{"compound": "Ti₂.₅Nb₂.₅Te₄", "space_group": "I4/m", "system": "random solid solution", "method": "r2SCAN", "cell volume per atom [Å^3/atom]": 21.9}
{"compound": "(101̄1) Fe₅Ge surface", "space_group": "P3̄m1", "system": "terminated by a half-occupied layer of Fe over Fe₂Ge", "method": "r2SCAN", "surface energy per unit area [J m-2]": 2.28}
{"compound": "MgO₄S", "space_group": "Cmcm", "system": "aluminum-for-magnesium substitution (Al_Mg), in the growth that favours it most", "method": "r2SCAN with HSE06 band edges", "remark": "further charges may be stable", "defect formation energy with EF halfway between the VBM and CBM [eV]": 1.79}
{"compound": "C₃In₂N₆", "space_group": "R3̄c", "system": "indium on the nitrogen site (In_N)", "method": "r2SCAN with HSE06 band edges", "unpaired electron count at charge +4": 0.00, "unpaired electron count at charge +2": 0.00, "unpaired electron count at charge +1": 1, "unpaired electron count at charge 0": 0.00}
{"compound": "Fe₀.₂₅Mn₀.₇₅B₄", "space_group": "Pnnm", "system": "random solid solution", "method": "r2SCAN", "site-averaged size of the atomic-sphere spin moment on iron [Bohr magnetons]": 0.12, "site-averaged size of the atomic-sphere spin moment on manganese [Bohr magnetons]": 0.68}
{"compound": "Cd₂HgS₂Se", "space_group": "Cmc2₁", "system": "missing mercury atom (V_Hg)", "method": "DD-RSH-CAM", "transition level (+4/+2) above Ev [eV]": 0.16, "transition level (+4/+2) below Ec [eV]": 1.65, "transition level (+2/0) above Ev [eV]": 0.93, "transition level (+2/0) below Ec [eV]": 0.88, "transition level (0/−2) above Ev [eV]": 1.02, "transition level (0/−2) below Ec [eV]": 0.78}
{"compound": "(0 0 1) INpO surface", "space_group": "P4/nmm", "system": "terminated by I over Np", "method": "r2SCAN+rVV10", "on-site magnetic moment μ of the outermost Np atoms [Bohr magnetons]": 3.36}
{"compound": "AlCu₄Ga₃Se₈", "space_group": "P1", "method": "r2SCAN", "cell volume per atom [Å^3/atom]": 21.8}
{"compound": "H₁₀Mg₃Rb₄", "space_group": "Cmce", "system": "missing hydrogen atom (V_H), site 8f at 0 0.24 0.36, in equilibrium with the phases into which the crystal would decompose", "method": "r2SCAN with HSE06 band edges", "defect formation energy with EF halfway between the VBM and CBM [eV]": 0.21}
{"compound": "ordered In₀.₅Ga₀.₅N", "space_group": "Pmc2₁", "system": "carbon-for-nitrogen substitution (C_N), site 2a at 0 0.18 0.6, in equilibrium with the phases into which the crystal would decompose", "method": "r2SCAN with HSE06 band edges", "remark": "further charges may be stable", "energy of formation for net charge 0 with the electron chemical potential at the VBM [eV]": 3.43, "energy of formation for net charge -1 with the electron chemical potential at the VBM [eV]": 4.04}
{"compound": "(0 1 0) SSb₂Te₂ surface", "space_group": "Pnma", "system": "terminated by SSb2Te2 over SSb2Te2, from the bulk band edges", "method": "HSE06", "E_vac − E_CBM [eV]": 4.31}
{"compound": "B-type Gd₂O₃", "method": "r2SCAN", "minimum Gd–O interatomic distance [Å]": 2.23}
{"compound": "(1 0 0) ordered AgTe₁.₅S₀.₅ surface", "space_group": "Cc", "system": "terminated by Te₂S over AgTe", "method": "r2SCAN+rVV10", "WF [eV]": 5.12}
{"compound": "BaMgF4", "space_group": "Cmc21", "system": "Fe on Mg's site", "method": "r2SCAN with HSE06 band edges", "remark": "further charges may be stable", "emission bandwidth at room temperature for hole capture by a center of charge 0 [eV]": 0.83}
{"compound": "InAsSe3", "space_group": "Cmc21", "system": "Sn on In's site", "method": "HSE06", "transition level (+1/−1) above Ev [eV]": 0.93, "transition level (+1/−1) below Ec [eV]": 0.29}
{"compound": "(0001) Ag₂Sr₃ surface", "space_group": "R3̄", "system": "terminated by a half-occupied layer of Sr over 3 Sr", "method": "r2SCAN", "average surface stress (fxx + fyy)/2 (positive in tension) [N/m]": 0.4}